tetragonal In4C2SSe in I-4, tetragonal by PET-OMat-S+D3(BJ) (machine-learned potential) => elastic constant C44 50.71 GPa, Hill-averaged Poisson ratio 0.299, longitudinal sound speed in the polycrystalline material 4.633 km/s, polycrystalline shear wave velocity 2.482 km/s, elastic Debye temperature θ_D 297.4 K
Y4HfZr3O14 in R-3m by SevenNet-0+D3(BJ) (machine-learned potential) => elastic constant C44 89.80 GPa, Hill-averaged Poisson ratio 0.289, longitudinal sound speed in the polycrystalline material 6.929 km/s, polycrystalline shear wave velocity 3.775 km/s, elastic Debye temperature θ_D 529.9 K
trigonal HgGe3C2 in P3m1, trigonal by PET-MAD-S 1.6 (machine-learned potential) => elastic constant C44 48.84 GPa, Hill-averaged Poisson ratio 0.318, longitudinal sound speed in the polycrystalline material 4.633 km/s, polycrystalline shear wave velocity 2.392 km/s, elastic Debye temperature θ_D 311.0 K
rhombohedral Ti2Co3Ga in R-3m, rhombohedral by MACE-MPA-0 (machine-learned potential) => elastic constant C44 53.72 GPa, Hill-averaged Poisson ratio 0.338, longitudinal sound speed in the polycrystalline material 6.052 km/s, polycrystalline shear wave velocity 2.997 km/s, elastic Debye temperature θ_D 426.4 K
chalcopyrite AuInTe2 by r²SCAN => elastic constant C44 22.91 GPa, Hill-averaged Poisson ratio 0.350, longitudinal sound speed in the polycrystalline material 3.160 km/s, polycrystalline shear wave velocity 1.516 km/s, elastic Debye temperature θ_D 157.7 K
NaErTe2 in R-3m by MACE-MPA-0 (machine-learned potential) => elastic constant C44 15.58 GPa, Hill-averaged Poisson ratio 0.226, longitudinal sound speed in the polycrystalline material 3.048 km/s, polycrystalline shear wave velocity 1.814 km/s, elastic Debye temperature θ_D 188.8 K
SnGe3S2Te2 in R-3m by MACE-MPA-0 (machine-learned potential) => elastic constant C44 39.80 GPa, Hill-averaged Poisson ratio 0.300, longitudinal sound speed in the polycrystalline material 4.000 km/s, polycrystalline shear wave velocity 2.139 km/s, elastic Debye temperature θ_D 243.9 K
tetragonal Hf2Ir2Co2InGa in P-4m2, tetragonal by PET-OMat-S (machine-learned potential) => elastic constant C44 91.47 GPa, Hill-averaged Poisson ratio 0.352, longitudinal sound speed in the polycrystalline material 4.282 km/s, polycrystalline shear wave velocity 2.048 km/s, elastic Debye temperature θ_D 273.5 K
hexagonal RbCsSc2S4 in P-6m2, hexagonal by PET-MAD-S 1.6+D3(BJ) (machine-learned potential) => elastic constant C44 30.47 GPa, Hill-averaged Poisson ratio 0.241, longitudinal sound speed in the polycrystalline material 5.116 km/s, polycrystalline shear wave velocity 2.987 km/s, elastic Debye temperature θ_D 338.9 K
tetragonal Hf3ScAs2 in P-4m2, tetragonal by PET-OMat-S (machine-learned potential) => elastic constant C44 45.98 GPa, Hill-averaged Poisson ratio 0.319, longitudinal sound speed in the polycrystalline material 4.172 km/s, polycrystalline shear wave velocity 2.149 km/s, elastic Debye temperature θ_D 267.7 K
Sc4Rh8Zn2AlGa in I4/mmm by PET-OMat-S (machine-learned potential) => elastic constant C44 71.94 GPa, Hill-averaged Poisson ratio 0.302, longitudinal sound speed in the polycrystalline material 5.387 km/s, polycrystalline shear wave velocity 2.868 km/s, elastic Debye temperature θ_D 385.3 K
tetragonal WIrNi2Ge2 in P4mm, tetragonal by PET-OMat-S (machine-learned potential) => elastic constant C44 62.53 GPa, Hill-averaged Poisson ratio 0.367, longitudinal sound speed in the polycrystalline material 4.724 km/s, polycrystalline shear wave velocity 2.162 km/s, elastic Debye temperature θ_D 303.0 K
Y8Te3 in R-3m by SevenNet-0 (machine-learned potential) => elastic constant C44 16.76 GPa, Hill-averaged Poisson ratio 0.349, longitudinal sound speed in the polycrystalline material 3.704 km/s, polycrystalline shear wave velocity 1.784 km/s, elastic Debye temperature θ_D 188.2 K
trigonal CdHg3Zn4S8 in P3m1, trigonal by Stillinger-Weber (force field) => elastic constant C44 24.35 GPa, Hill-averaged Poisson ratio 0.339, longitudinal sound speed in the polycrystalline material 4.645 km/s, polycrystalline shear wave velocity 2.291 km/s, elastic Debye temperature θ_D 272.1 K
NdScOS2 in P4/nmm by MACE-MPA-0 (machine-learned potential) => elastic constant C44 29.68 GPa, Hill-averaged Poisson ratio 0.284, longitudinal sound speed in the polycrystalline material 5.447 km/s, polycrystalline shear wave velocity 2.992 km/s, elastic Debye temperature θ_D 366.2 K
rhombohedral As4Te2S in R-3m, rhombohedral by PET-OMat-S+D3(BJ) (machine-learned potential) (remark: doubtful: it relaxed to a cell whose proportions differ from the given one's by over 8%) => elastic constant C44 51.44 GPa, Hill-averaged Poisson ratio 0.247
cubic ZrRuCoGa in F-43m, cubic by optPBE-vdW => elastic constant C44 80.63 GPa, Hill-averaged Poisson ratio 0.305, longitudinal sound speed in the polycrystalline material 5.631 km/s, polycrystalline shear wave velocity 2.983 km/s, elastic Debye temperature θ_D 403.4 K
rhombohedral CdIrF6 in R-3, rhombohedral by r²SCAN => elastic constant C44 27.01 GPa, largest local magnetic moment (spin contribution) 0.603 Bohr magnetons, Hill-averaged Poisson ratio 0.301, longitudinal sound speed in the polycrystalline material 2.741 km/s, polycrystalline shear wave velocity 1.462 km/s, elastic Debye temperature θ_D 201.9 K
tetragonal AgCo4 in I4/m, tetragonal by PET-OMat-S (machine-learned potential) => elastic constant C44 94.89 GPa, Hill-averaged Poisson ratio 0.334, longitudinal sound speed in the polycrystalline material 5.068 km/s, polycrystalline shear wave velocity 2.528 km/s, elastic Debye temperature θ_D 366.2 K
hexagonal Hf2InP in P6_3/mmc, hexagonal by SevenNet-0 (machine-learned potential) => elastic constant C44 51.42 GPa, Hill-averaged Poisson ratio 0.367, longitudinal sound speed in the polycrystalline material 4.173 km/s, polycrystalline shear wave velocity 1.911 km/s, elastic Debye temperature θ_D 233.7 K
tetragonal CdPbAs2 in I-42d, tetragonal by PET-MAD-S 1.6 (machine-learned potential) => elastic constant C44 27.10 GPa, Hill-averaged Poisson ratio 0.326, longitudinal sound speed in the polycrystalline material 3.407 km/s, polycrystalline shear wave velocity 1.730 km/s, elastic Debye temperature θ_D 186.0 K
tetragonal Ce2SnO in P4/nmm, tetragonal by SevenNet-0 (machine-learned potential) => elastic constant C44 12.85 GPa, Hill-averaged Poisson ratio 0.344, longitudinal sound speed in the polycrystalline material 3.717 km/s, polycrystalline shear wave velocity 1.814 km/s, elastic Debye temperature θ_D 209.6 K
tetragonal AgInPb5 in P4/mmm, tetragonal by PET-MAD-S 1.6 (machine-learned potential) => elastic constant C44 10.17 GPa, Hill-averaged Poisson ratio 0.401, longitudinal sound speed in the polycrystalline material 2.350 km/s, polycrystalline shear wave velocity 0.955 km/s, elastic Debye temperature θ_D 103.2 K
tetragonal TiTa4Cr5 in P4/mmm, tetragonal by PET-OMat-S (machine-learned potential) => elastic constant C44 43.96 GPa, Hill-averaged Poisson ratio 0.364, longitudinal sound speed in the polycrystalline material 4.722 km/s, polycrystalline shear wave velocity 2.182 km/s, elastic Debye temperature θ_D 298.1 K
tetragonal Y2CoCu in P4/mmm, tetragonal by HSE (remark: not the ground state; doubtful) => elastic constant C44 36.92 GPa, Hill-averaged Poisson ratio 0.244, longitudinal sound speed in the polycrystalline material 4.396 km/s, polycrystalline shear wave velocity 2.557 km/s, elastic Debye temperature θ_D 305.7 K
trigonal Sb2SSe2 in P-3m1, trigonal by rev-vdW-DF2 => elastic constant C44 9.47 GPa, Hill-averaged Poisson ratio 0.294
tetragonal MnRuNi2Al4 in P4/mmm, tetragonal by MACE-MPA-0 (machine-learned potential) => elastic constant C44 112.9 GPa, Hill-averaged Poisson ratio 0.291, longitudinal sound speed in the polycrystalline material 6.508 km/s, polycrystalline shear wave velocity 3.534 km/s, elastic Debye temperature θ_D 503.1 K
tetragonal Rh3Ni5 in I-4m2, tetragonal by MACE-MPA-0 (machine-learned potential) => elastic constant C44 126.8 GPa, Hill-averaged Poisson ratio 0.305, longitudinal sound speed in the polycrystalline material 5.850 km/s, polycrystalline shear wave velocity 3.096 km/s, elastic Debye temperature θ_D 446.0 K
tetragonal Rb2KNbO4 in I-42m, tetragonal by SevenNet-0+D3(BJ) (machine-learned potential) => elastic constant C44 6.07 GPa, Hill-averaged Poisson ratio 0.398, longitudinal sound speed in the polycrystalline material 3.486 km/s, polycrystalline shear wave velocity 1.436 km/s, elastic Debye temperature θ_D 169.6 K
tetragonal KBaTeF in P4/nmm, tetragonal by PET-MAD-S 1.6+D3(BJ) (machine-learned potential) => elastic constant C44 18.00 GPa, Hill-averaged Poisson ratio 0.289, longitudinal sound speed in the polycrystalline material 3.361 km/s, polycrystalline shear wave velocity 1.832 km/s, elastic Debye temperature θ_D 195.3 K
Nb3Se4 in P63/m by PET-OMat-S (machine-learned potential) => elastic constant C44 53.97 GPa, Hill-averaged Poisson ratio 0.257, longitudinal sound speed in the polycrystalline material 4.545 km/s, polycrystalline shear wave velocity 2.598 km/s, elastic Debye temperature θ_D 305.1 K
hexagonal Mn2C in P6_3/mmc, hexagonal by PET-OMat-S (machine-learned potential) => elastic constant C44 189.5 GPa, Hill-averaged Poisson ratio 0.195, longitudinal sound speed in the polycrystalline material 8.467 km/s, polycrystalline shear wave velocity 5.213 km/s, elastic Debye temperature θ_D 826.5 K